Si(100)-(2×1), with one H on each dimer atom, after replacing 3.4 H per nm² by Cl, removal of one surface atom as SiCl2(g), 1.18 nm² cell by HSE06//r²SCAN+rVV10 (remark: not checked against measurements; an upper bound) → energy cost of removal at the easiest site found, with any ligands abstracted from the surface 5.36 eV
isolated neutral Mo–Cd atom pair, most stable electronic state found, plus sign indicates excess positive charge on the Cd side by scalar-relativistic r²SCAN → μ at 2.4 Å separation -0.37 D, μ at 2.6 Å separation -0.32 D, μ at 2.8 Å separation -0.24 D
Ti(HN(CH3)2)(NH2) on N/Ti-terminated TiN(100) by optB88-vdW//rev-vdW-DF2 (remark: the same calculation in rev-vdW-DF2 missed its lab check) → reaction energy to form it from solid titanium and gaseous CH4, NH3 and H2 0.66 eV
electron-impact ion-pair formation from gas-phase WClBr3 giving WBr3⁺ and Cl⁻ by r²SCAN-D4//ωB97X-D3(BJ) (remark: not checked against measurements; a ground state's spin is unsure) → 0 K thermochemical limit for the reaction 8.30 eV
reaction of Zn(C2H5)2 with SiHCl3 to form Zn(SiCl3)(C2H5) and C2H6 in the gas phase by transition-state theory with Eckart tunneling on PBE0-D3(BJ)//ωB97X-D3(BJ) (remark: not checked against measurements) → decadic logarithm of the reaction rate constant in cm³ per molecule per second at 100 °C in the high-pressure limit -31.1, decadic logarithm of the reaction rate constant in cm³ per molecule per second at 200 °C in the high-pressure limit -27.8, decadic logarithm of the reaction rate constant in cm³ per molecule per second at 300 °C in the high-pressure limit -25.6, decadic logarithm of the reaction rate constant in cm³ per molecule per second at 400 °C in the high-pressure limit -24.0
4H-carborundum, titanium at an interstitial site (Ti_i), net magnetization 0 μB (q = +4), 1 μB (q = +3) by HSE06 + one-dimensional multiphonon theory (remark: an unsure charge correction; the repulsion is overstated; depends on where the coupling is taken; such values missed their lab check badly, and real capture can be far faster) → hole capture cross section by direct multiphonon emission at room temperature for the defect in charge state +3 1.2e-22 cm², hole capture cross section by direct multiphonon emission at 150 K for the defect in charge state +3 1.2e-24 cm², hole capture cross section by direct multiphonon emission at 450 K for the defect in charge state +3 1.1e-21 cm², direct multiphonon rate coefficient for hole capture at room temperature into the defect with initial charge q = +3 1.1e-15 cm³/s, thermal activation energy of σp near 300 K, hole capture by the defect in charge state +3 0.15 eV
α-quartz silicon(IV) oxide (P3_221, #154), osmium-on-silicon substitution (OsSi), total magnetic moment 3 μB for q = -1 and 2 μB for q = -2, metastable configuration at q = -1 by DD-r²SCAN (remark: one vibration describes it poorly; such barriers missed their lab check, and real ones can be far lower) → ΔEb for electron capture, q = -1 (classical, from potential energy curves along the configuration coordinate) 0.06 eV
Si-terminated HfSi(210) (lattice parameters b < c < a) covered with atomic nitrogen, cell cross-section 1.07 nm^2 by RPBE//rev-vdW-DF2 (remark: not checked against measurements; the surface itself rearranges; may be far too high, as forms that rebuild the surface were set aside) → E_f per adsorbate at 15.9 nm⁻² (average, referenced to N2(g)) -0.65 eV, E_f per adsorbate at 16.8 nm⁻² (average, referenced to N2(g)) -0.58 eV
gaseous dicarbonyl(cyclopentadienyl)(ethyl)ruthenium (RuCpEt(CO)2), O atom (bonded to C; one of 2 alike), in the isolated-molecule limit by PBEsol ΔSCF on r²SCAN+rVV10 geometries (remark: its lab check passed, but lacked some of these elements) → O 1s core ionization energy (vacuum-level reference, calibrated using one measured peak) 538.80 eV, shift in O 1s core ionisation energy relative to oxygen attached to 2 H in H2O gas -1.10 eV
HF-mediated Si–N bond cleavage in the Si(NH2)F2-NHSiH3 cluster model of SiN_x in water, 3 additional explicit water molecules, 1 M etchant, associative mechanism by ωB97M-V/SMD//B3LYP-D4 (remark: this method missed its lab check) → Gibbs free energy of the third intermediate (adduct) relative to the separated reactants at 25 °C -81.4 kJ/mol, Gibbs free energy of the fourth transition state (Si-N bond cleavage) relative to the separated reactants at 25 °C -52.0 kJ/mol, ΔG of the product complex vs. separated reactants (25 °C) -73.0 kJ/mol
sphalerite-type AlN with Mg and Ti occupying 16.7% and 16.7% of the cation sublattice, respectively, fully relaxed, single Al32Mg8Ti8N48 SQS by HSE06 on r²SCAN+rVV10 geometries (remark: not checked against measurements) → ΔEv relative to wurtzite (anion alignment) -0.33 eV, ΔEc relative to wurtzite (anion-aligned) -0.12 eV
wurtzite GaN with Zn on 8.33% of the cation sites and Si on 8.33% of the cation sites, (0001) film at -2% biaxial strain, one quasi-random Ga40Zn4Si4N48 cell, single domain by r²SCAN+rVV10 → frozen-ion piezoelectric stress coefficient e33 -0.92 C/m2, internal-relaxation part of the piezoelectric stress coefficient e33 1.44 C/m2, elastic stiffness coefficient C33, clamped-ion contribution 511 GPa
gaseous ZnC11H17, the monomer of Zn2(C11H17)2 (C11H17 has SMILES CCc1c(C)c(C)[c-](C)c1C), from the crystal with space group P-1, 2 formula units per primitive cell by rev-vdW-DF2 → dipole moment 0.87 D
Os (P63/mmc), W on Os's site at the I2 stacking fault on (0001) by RPBE on r²SCAN geometries (remark: not checked against measurements; the reference site may not be converged) → E_seg at the site nearest the fault plane, negative for binding -0.056 eV
amorphous Al2O3 with 7.2 OH per nm², C atom (bonded to 3 H and C) of intact adsorbed MeCHO, coverage 0.90 per nm² by PBEsol ΔSCF on r²SCAN+rVV10 geometries (remark: one small patch, and a learned potential made the glass; the surface is metastable, as it has a lower form; at best metastable, as a reacted form is lower; less sure, as electrons probably drifted into a level that the hole pulls down) → C 1s XPS peak position on a binding-energy scale zeroed at the adsorbate-free surface's vacuum level and calibrated with one measured line 291.42 eV
InP (F-43m) with Ge on 3.7% of the In sites (7.3×10²⁰ cm⁻³), periodic array of neutral dopants, at the undoped r2SCAN+rVV10 lattice, no spin-orbit coupling by HSE06 on r²SCAN geometries (remark: not checked against measurements) → shift of the valence band maximum on doping, referenced to the host atomic cores -0.041 eV, retained spectral weight at the valence band maximum (VBM) 98 %, proportion of the VBM wavefunction residing on Ge 0.3 %, conduction-band shift ΔEc relative to the undoped crystal, aligned at the host cores -0.454 eV, Bloch spectral weight of the CB edge 53 %, Ge contribution to the conduction band minimum 15 %
gaseous RhCl(NH2), name: amidochlororhodium by CCSD(T)//ωB97X-D3(BJ) (remark: not checked against measurements) → vertical detachment energy (VDE) of the anion 2.53 eV
β-trisilicon tetranitride, platinum-on-silicon substitution (PtSi), charge -1, spin 1/2, about C1 symmetry, nucleus: Si with 4 N at 1.65 to 1.75 Å, 3.09 Å from the atom with the most spin by r²SCAN on HSE06 geometries (remark: the isotropic part lacks core polarization) → ²⁹Si isotropic hyperfine coupling constant -5.97 MHz, anisotropic ²⁹Si hyperfine constant b (A∥ = a + 2b) -0.72 MHz
an isolated pair of neutral Kr and Sn atoms, lowest electronic state found, head-on collision, by centre-of-mass energy by scalar-relativistic r²SCAN (remark: not checked against measurements) → distance of closest approach at 1 eV 2.407 angstrom, distance of closest approach at 3 eV 2.143 angstrom, distance of closest approach at 10 eV 1.824 angstrom, distance of closest approach at 30 eV 1.524 angstrom, distance of closest approach at 100 eV 1.195 angstrom, distance of closest approach at 300 eV 0.929 angstrom
the gas-phase reaction WOF → WF + O by a collision-limit estimate on ωB97M(2)//PBE0-D3(BJ) with Lindemann falloff (remark: not checked against measurements) → log k upper limit (base 10, k in s⁻¹) at 300 °C and 100 Pa N2 -59.3
Ruddlesden-Popper Sr3Ti2O7 with 2 K for Sr and 2 Ta for Ti in 2 formula units, lowest arrangement found, stress-free, space group C2, the ideal Ruddlesden-Popper cell's axes a ≤ b, single domain at 0 K and fixed strain by r²SCAN+rVV10 with PBEsol's Born charges and ε∞ (remark: this method missed its lab check) → lowest principal static dielectric constant 14.8, median eigenvalue of the static permittivity tensor εs 81.3, largest eigenvalue of the static dielectric tensor 83.2
a-InGaZnO4, O atom (bonded to 1 In and 2 Ga; to 1 In, 2 Ga and 1 Zn without the defect; 2.72 Å from the defect) at an O vacancy holding one H (charge -1; as H on metal; the missing O was bonded to 1 In, 1 Ga and 1 Zn; nearest metals Zn at 2.0 Å, In at 2.1 Å, Ga at 2.2 Å, Ga at 2.6 Å and Ga at 2.9 Å) by LAK on r²SCAN geometries (remark: such values missed their lab check; a learned potential made the glass; it may ionize in a larger cell; metals trap two of the electrons, and in HSE06 such forms are almost never as stable as charge +1) → C_Q (e²qQ/h) of ¹⁷O 4.51 MHz
gaseous MoOFCl, name: chlorofluorooxomolybdenum by ωB97X-D3(BJ) → Hirshfeld partial charge on molybdenum 0.82 e, Hirshfeld partial charge on oxygen -0.31 e, Hirshfeld partial charge on fluorine -0.28 e, Hirshfeld partial charge on chlorine -0.23 e, Mo Hirshfeld spin population 1.87, O Hirshfeld spin population -0.05
unsupported 8-cation-layer (111) slab cleaved from ferroelectric o-HfO2 (Pca21), polar axis [001], adsorbed species: OH⁻ (positive face) and H⁺ (negative face), 1 each per 45 Å² by r²SCAN+rVV10 (remark: not checked against measurements) → average metal–oxygen bond distance for O bonded to 2 cations at the positively poled surface 2.02 angstrom, ⟨q_Bader⟩ of O_2c at the positive polar surface -1.28 e, average metal–oxygen bond distance for O bonded to 3 cations at the positively poled surface 2.16 angstrom, ⟨q_Bader⟩ of O_3c at the positive polar surface -1.33 e, average metal–oxygen bond distance for O bonded to 4 cations at the positively poled surface 2.18 angstrom, ⟨q_Bader⟩ of O_4c at the positive polar surface -1.34 e
zb-AlN:Er with Er on 50% of cation sites, fully relaxed, single Al24Er24N48 SQS by r²SCAN+rVV10 → mean Bader net atomic charge on aluminum 2.47 e, mean Bader net atomic charge on erbium 1.86 e, mean Bader net atomic charge on nitrogen -2.17 e
orthorhombic titanium disilicide (Cmcm, #63), silicon vacancy defect (VSi), Si 4c site with nearest-neighbor Si at 2.51 Å by DFT-r2SCAN → relaxation volume V_rel calculated with a supercell of 216 lattice sites -4.6 Å^3, vacancy-to-nearest-Si distance 2.40 angstrom
wurtzite GaN doped with 41.7% Sc on the cation sites, (0001) film, εxx = εyy = -3%, single SQS cell (Ga28Sc20N48) by r²SCAN+rVV10 (remark: not checked against measurements) → static dielectric tensor component ε11 = ε22 at constant strain (3 ∥ c) 10.50, κ33 (static, fixed strain) 12.04
gaseous AlFI2, name: fluorodiiodoaluminium by binary-encounter-Bethe (BEB) theory on Hartree-Fock orbitals with an ωB97M-V threshold (remark: not checked against measurements) → electron collisional ionisation rate coefficient in a Maxwellian plasma with kT_e = 2 eV 4.9e-16 m³/s, electron collisional ionisation rate coefficient in a Maxwellian plasma with kT_e = 3 eV 3.9e-15 m³/s, electron collisional ionisation rate coefficient in a Maxwellian plasma with kT_e = 5 eV 2.4e-14 m³/s, electron collisional ionisation rate coefficient in a Maxwellian plasma with kT_e = 10 eV 1.1e-13 m³/s
RhCp(CO) adsorbed on Rh(111) by rev-vdW-DF2 → shortest bond from adsorbate Rh to surface Rh 2.52 angstrom, nearest surface Rh distance from adsorbate C 1.97 angstrom, longest Rh-C bond length in the adsorbate 2.52 angstrom, Rh–H bond distance in the adsorbate 2.01 angstrom, r_max(C–C), adsorbate-internal bonds 1.49 angstrom, C–O bond distance in the adsorbate 1.19 angstrom
the reaction CH3NHCH* → CH3NHC* + H* on Ni(111) by harmonic transition-state theory on r²SCAN+rVV10//rev-vdW-DF2 (remark: the same calculation in rev-vdW-DF2 missed its lab check on barriers) → log10 of the rate constant of the forward reaction in s⁻¹ at 200 °C 12.5, log10 of the rate constant of the forward reaction in s⁻¹ at 300 °C 12.8, log10 of the rate constant of the forward reaction in s⁻¹ at 400 °C 13.0, common logarithm of the rate constant of the back reaction in s⁻¹ per site, at 300 °C and unit coverages 5.6
the second transition state in the aqueous cleavage of the Ga-As bond of Ga(OH)2(H2O)-AsH2 (a cluster model of GaAs) by OH⁻, 3 further explicit waters, etchant at 1 mol/L, hydrolysis; at this point: H transfer by B3LYP-D4/C-PCM → Ga–As distance to the leaving group 4.097 angstrom, magnitude of the imaginary frequency ν‡ 1152 cm-1
supported W_3 cluster on bare AlN(10-10), lowest-energy isomer identified, without surface reaction by r²SCAN+rVV10 (remark: this method missed its lab check) → Eb = [n E_adatom/slab − E_cluster/slab − (n − 1) E_slab]/n 1.87 eV, energy required to detach a single atom from the cluster onto the bare surface as an isolated adatom 2.68 eV, E_form per atom (vs. bulk metal) 3.20 eV, mean adsorption energy per atom relative to free atoms (positive = exothermic) 5.15 eV